First-principles data

When the point defect Nb_Zr (site 2 of 2) in tetragonal ordered Hf0.2Zr0.8N (I4/mmm) (12.5% Nb) is calculated with mBEEF, the N(E) within ~0.4 eV of E_F is 0.338 states/eV per atom.

We ran r²SCAN+D3(BJ) on the point defect S_Br in monoclinic ThBrCl (P21/m) (1 in 8) and found that its N(E) within ~0.4 eV of E_F is 0.434 states/eV per atom.

We ran DFT (r2SCAN) on the point defect F_O (next to 2 Ca and 4 Sr) in tetragonal ordered Sr0.5Ca0.5O (P4/mmm) (1 in 16) and found that its unit-cell parameter a is 3.529 Å, its lattice parameter c is 5.008 Å, its ⟨d_NN⟩ (dopant site, 6-fold coordination) is 2.580 Å and its ΔV/V (per-atom volumes) is 0.031 %.

When the point defect V_Se^{0} (site 1 of 8) in trigonal TiSnPt2Se8 (P3m1) (36-atom cell) is calculated with BEEF-vdW, the N(E) within ~0.4 eV of E_F is 0.309 states/eV per atom.

When the point defect Al_Ga in rhombohedral LaPd2Ga (R-3m) (1 in 8) is calculated with DFT (r2SCAN), the N(E) within ~0.4 eV of E_F is 0.531 states/eV per atom.

When rhombohedral Mn3N2 (0001) (R-3c) (6.8 Å film) is calculated with r²SCAN+rVV10, the work function φ is 5.0 eV.

We ran DFT (PBEsol) on orthorhombic ordered Ga0.75Al0.25As0.5Sb0.5 (Amm2) and found that its ΔE_f is -0.2 eV/atom.

When a neutral Ag vacancy (6-fold site) in CsAgCl3 (I4/mmm) (40-atom cell) is calculated with HSE12s, the N(E) within ~0.4 eV of E_F is 0.247 states/eV per atom.